DFT results

In3AlAsSb3 (space group R3m)
functional: PET-OMat-S (machine-learned potential)
average volume per atom: 33 Å^3/atom

AlGaSb2 (space group Cm)
functional: DFT-PBEsol
average volume per atom: 29 Å^3/atom

BiSbSeS2 (space group R3m)
functional: PET-OMat-S+D3(BJ) (machine-learned potential)
average volume per atom: 26 Å^3/atom

Al3CuPt (space group P3m1)
functional: PET-MAD-S 1.6 (machine-learned potential)
average volume per atom: 15 Å^3/atom

GeAs (space group I4mm)
functional: DFT-PBE
average volume per atom: 21 Å^3/atom

AgAu2 (space group P-3m1)
functional: EAM (force field)
average volume per atom: 17 Å^3/atom

TiSiO4 (space group I41md)
functional: DFT-PBE
average volume per atom: 9 Å^3/atom

ε-CoSi
functional: SevenNet-l3i5+D3(BJ) (machine-learned potential)
average volume per atom: 11 Å^3/atom